First-principles data

- C4 Sc2 Ta3 [C2/m], (0 0 1) facet, 6.9-Å-thick slab: HSE06 work function φ 2.6 eV
- Co2 Ir1 Pt1 [R-3m], (11-20) facet, 7.9-Å-thick slab: PBEsol work function φ 4.8 eV
- Au1 In1 Sb1 [P3m1], (11-20) facet, 10.1-Å-thick slab: r2SCAN work function φ 4.5 eV
- Cu6 La2 P3 [P-62m], (10-10) facet, 12.4-Å-thick slab: BEEF-vdW work function φ 3.1 eV
- BaFeP [P4/nmm], (100) surface, 11.4 Å film: r2SCAN work function φ 2.7 eV
- Cu7 Ga2 Zn2 [Imm2], (0 1 0) facet, 10.8-Å-thick slab: HSE06 work function φ 4.3 eV
- Si1 Ta1 V1 [P4/nmm], (1 0 0) facet, 12.3-Å-thick slab: MS0 work function φ 4.3 eV
- Ag3 Mg3 Zn2 [Immm], (1 0 0) facet, 8.3-Å-thick slab: HSEsol work function φ 3.7 eV
- Pd1 Se3 Sn1, two-dimensional structure: PBEsol work function φ 5.1 eV
- UIr3 [Pm-3m], (111) surface, 11.6 Å film: r2SCAN work function φ 4.2 eV
- Ba1 Ga1 Pd1 Sr1 [R3m], (11-20) facet, 4.4-Å-thick slab: rev-vdW-DF2 work function φ 2.9 eV
- Pt2Pd2Ni5 [C2/m], (100) surface, 10.4 Å film: optPBE-vdW work function φ 5.0 eV
- Mg4Ag5Bi [P4/mmm], (110) surface, 9.5 Å film: PBEsol work function φ 4.0 eV
- Hf6C3N2O [C2/m], (100) surface, 13.7 Å film: r2SCAN+rVV10 work function φ 2.5 eV
- Hf2 Ir1 Si2 [Immm], (1 0 0) facet, 5.6-Å-thick slab: HSE06 work function φ 4.3 eV
- C3 O1 Ti4 [R-3m], (11-20) facet, 6.1-Å-thick slab: r2SCAN work function φ 3.5 eV